Task: estimate the PBEsol+DMFT result for Be substituting for Co in CoPt3 (space group Pm-3m) (1 in 8).
Answer: largest lasting moment of a d shell in the paramagnet 1.748 μB and largest instantaneous moment of a d shell 1.952 μB

Task: estimate the PBEsol+DMFT result for the (110) surface of MnSn4Te5 (space group I4) (13.8 Å film) (remark: not the ground state).
Answer: largest lasting moment of a d shell in the paramagnet 4.812 μB and largest instantaneous moment of a d shell 4.833 μB

Q: What does PBEsol+DMFT give for FeNi2 (space group P-62m)?
A: The largest lasting moment of a d shell in the paramagnet is 2.370 μB and the largest instantaneous moment of a d shell is 2.657 μB.

Task: estimate the PBEsol+DMFT result for Ba3Hf2VO9 (space group P-3m1).
Answer: largest lasting moment of a d shell in the paramagnet 0.982 μB and largest instantaneous moment of a d shell 1.529 μB

Q: What does PBEsol+DMFT give for Sn substituting for Fe in FeSi (space group Pm-3m) (12.5% Sn)?
A: The largest lasting moment of a d shell in the paramagnet is 0.526 μB and the largest instantaneous moment of a d shell is 1.745 μB.

Task: estimate the PBEsol+DMFT result for MnPtNi2N (space group P4/mmm).
Answer: largest lasting moment of a d shell in the paramagnet 3.511 μB and largest instantaneous moment of a d shell 3.690 μB

Task: estimate the PBEsol+DMFT result for a (100)-oriented film of GeRu2SiY (thickness: approx. 8 Å).
Answer: largest lasting moment of a d shell in the paramagnet 0.159 μB, largest instantaneous moment of a d shell 1.468 μB and mass enhancement of the quasiparticles 1.125

Q: What does PBEsol+DMFT give for neutral antisite Rh on the Na sublattice (site 2 of 2) in Cl6LiNa2Rh (space group R3) (30-site supercell)?
A: The largest lasting moment of a d shell in the paramagnet is 0.913 μB and the largest instantaneous moment of a d shell is 1.248 μB.

Task: estimate the PBEsol+DMFT result for BiBrMnS2 (space group C2/m) (remark: not the ground state).
Answer: largest lasting moment of a d shell in the paramagnet 4.838 μB and largest instantaneous moment of a d shell 4.855 μB

Task: estimate the PBEsol+DMFT result for a (11-20)-oriented surface of CoFe2Mn (space group P-6m2) (4.9-Å-thick slab).
Answer: largest lasting moment of a d shell in the paramagnet 3.906 μB and largest instantaneous moment of a d shell 3.995 μB

Q: What does PBEsol+DMFT give for a neutral H-site vacancy in FHNiO (space group R3m) (28-site supercell)?
A: The largest lasting moment of a d shell in the paramagnet is 1.901 μB and the largest instantaneous moment of a d shell is 1.927 μB.

Task: estimate the PBEsol+DMFT result for Co7Nb (space group Fm-3m).
Answer: largest lasting moment of a d shell in the paramagnet 0.657 μB and largest instantaneous moment of a d shell 1.728 μB

Task: estimate the PBEsol+DMFT result for an O substitutional on B in BFeNi (space group Pnma) (1/8 substitution).
Answer: largest lasting moment of a d shell in the paramagnet 1.950 μB and largest instantaneous moment of a d shell 2.410 μB

Q: What does PBEsol+DMFT give for Br2Cl4K2Mo (space group C2/m)?
A: The largest lasting moment of a d shell in the paramagnet is 1.856 μB and the largest instantaneous moment of a d shell is 2.269 μB.

Task: estimate the PBEsol+DMFT result for a Nb substitutional on Mg in AlB2-type magnesium diboride (dopant: Nb, 12.5%).
Answer: largest lasting moment of a d shell in the paramagnet 0.241 μB and largest instantaneous moment of a d shell 1.705 μB

Q: What does PBEsol+DMFT give for MnS4Ti (space group C2/m)?
A: The largest lasting moment of a d shell in the paramagnet is 2.924 μB and the largest instantaneous moment of a d shell is 3.194 μB.

Task: estimate the PBEsol+DMFT result for CoFe15 (space group Pm-3m).
Answer: largest lasting moment of a d shell in the paramagnet 1.764 μB and largest instantaneous moment of a d shell 2.329 μB

Task: estimate the PBEsol+DMFT result for SeTi3 (space group I-4).
Answer: largest lasting moment of a d shell in the paramagnet 0.179 μB, largest instantaneous moment of a d shell 1.673 μB and mass enhancement of the quasiparticles 1.204

Q: What does PBEsol+DMFT give for CaCu3Si2Ge2O12 (space group C2/m)?
A: The largest lasting moment of a d shell in the paramagnet is 0.865 μB and the largest instantaneous moment of a d shell is 0.940 μB.

Task: estimate the PBEsol+DMFT result for a neutral Ti-on-Ir antisite in TiIrSi (space group P31m) (27-atom cell).
Answer: largest lasting moment of a d shell in the paramagnet 0.181 μB and largest instantaneous moment of a d shell 1.639 μB

Task: estimate the PBEsol+DMFT result for D03-ordered triiron aluminide.
Answer: largest lasting moment of a d shell in the paramagnet 2.294 μB and largest instantaneous moment of a d shell 2.597 μB

Q: What does PBEsol+DMFT give for Te substituting for P in MnFe4B2P (space group Fmmm) (1 in 4)?
A: The largest lasting moment of a d shell in the paramagnet is 1.717 μB and the largest instantaneous moment of a d shell is 2.463 μB.

Task: estimate the PBEsol+DMFT result for a (11-20)-oriented surface of InS6Ti3 (space group R-3) (5.8-Å-thick slab).
Answer: largest lasting moment of a d shell in the paramagnet 0.462 μB, largest instantaneous moment of a d shell 1.524 μB and mass enhancement of the quasiparticles 1.490

Task: estimate the PBEsol+DMFT result for a Ta substitutional on Hf in HfMn4V (space group F-43m) (1/4 substitution).
Answer: largest lasting moment of a d shell in the paramagnet 0.584 μB and largest instantaneous moment of a d shell 2.077 μB

Task: estimate the PBEsol+DMFT result for a neutral Sn-site vacancy in FeLa2O6Sn (space group R-3) (40-site supercell) (remark: not the ground state).
Answer: largest lasting moment of a d shell in the paramagnet 4.733 μB and largest instantaneous moment of a d shell 4.758 μB

Q: What does PBEsol+DMFT give for an Au substitutional on Ag (site 5 of 5) in Ag5Co4Cu3 (space group P3m1) (dopant: Au, 20%)?
A: The largest lasting moment of a d shell in the paramagnet is 1.427 μB and the largest instantaneous moment of a d shell is 1.812 μB.

Task: estimate the PBEsol+DMFT result for a Zn substitutional on Co (next to 11 Co and 1 Ga) in Co8Ga (space group I4/mmm) (dopant: Zn, 12.5%).
Answer: largest lasting moment of a d shell in the paramagnet 0.703 μB and largest instantaneous moment of a d shell 1.557 μB

Q: What does PBEsol+DMFT give for a (11-20)-oriented surface of Cu2Ni3Ru2 (space group R3m) (3.9-Å-thick slab)?
A: The largest lasting moment of a d shell in the paramagnet is 0.596 μB, the largest instantaneous moment of a d shell is 1.633 μB and the mass enhancement of the quasiparticles is 2.178.

Q: What does PBEsol+DMFT give for Mn substituting for Cu in CuAl2O4 (space group I41/amd) (1 in 4)?
A: The largest lasting moment of a d shell in the paramagnet is 4.743 μB and the largest instantaneous moment of a d shell is 4.767 μB.

Q: What does PBEsol+DMFT give for a neutral Cr-on-La antisite in LaCrF6 (space group Fm-3m) (32-atom cell)?
A: The largest lasting moment of a d shell in the paramagnet is 2.976 μB and the largest instantaneous moment of a d shell is 3.041 μB.

Q: What does PBEsol+DMFT give for an Al substitutional on B in B2MnO6Ti (space group R-3) (dopant: Al, 7.14%)?
A: The largest lasting moment of a d shell in the paramagnet is 4.856 μB and the largest instantaneous moment of a d shell is 4.870 μB.

Q: What does PBEsol+DMFT give for neutral antisite Co on the Mo sublattice in CoIr2Mo (space group I4/mmm) (32-site supercell)?
A: The largest lasting moment of a d shell in the paramagnet is 0.775 μB and the largest instantaneous moment of a d shell is 1.754 μB.